Simulation summary

We ran r2SCAN with spin–orbit coupling on n-type conduction in TmRh3C (space group Pm-3m) (remark: The undoped crystal's own electrons and holes change the coefficient by 10 μV/K or more up to 10²¹ per cm³ at 300 K, up to 10²¹ at 600 K and up to 10²¹ at 900 K, and the second set's often at heavier doping and lower temperature too. Those values, of which some even have their sign reversed, hang on the overlap, and on giving electrons and holes the same relaxation time. r2SCAN can close a real gap. In the DFT code and without spin-orbit coupling, HSE06 gives these bands no gap) and found that its thermopower S with 1e+18 carriers/cm³ at 300 K is -11 μV/K, its thermopower S with 1e+19 carriers/cm³ at 300 K is -11 μV/K, its thermopower S with 1e+20 carriers/cm³ at 300 K is -12 μV/K and its thermopower S with 1e+21 carriers/cm³ at 300 K is -14 μV/K.
When n-type conduction in Ca2MgMoO6 (space group P2_1/c) is calculated with HSE06 with spin–orbit coupling, the thermopower S with 1e+18 carriers/cm³ at 300 K is -592 μV/K, the thermopower S with 1e+19 carriers/cm³ at 300 K is -396 μV/K, the thermopower S with 1e+20 carriers/cm³ at 300 K is -224 μV/K and the thermopower S with 1e+21 carriers/cm³ at 300 K is -113 μV/K.
We ran r2SCAN with spin–orbit coupling on n-type conduction in inverse spinel MgGa2O4 (space group Imma) and found that its thermopower S with 1e+18 carriers/cm³ at 300 K is -333 μV/K, its thermopower S with 1e+19 carriers/cm³ at 300 K is -151 μV/K and its thermopower S with 1e+20 carriers/cm³ at 300 K is -41 μV/K.
We ran r2SCAN with spin–orbit coupling on p-type transport in NaTbS2 (space group R-3m) and found that its thermopower S with 1e+18 carriers/cm³ at 300 K is 542 μV/K, its thermopower S with 1e+19 carriers/cm³ at 300 K is 350 μV/K, its thermopower S with 1e+20 carriers/cm³ at 300 K is 196 μV/K and its thermopower S with 1e+21 carriers/cm³ at 300 K is 92 μV/K.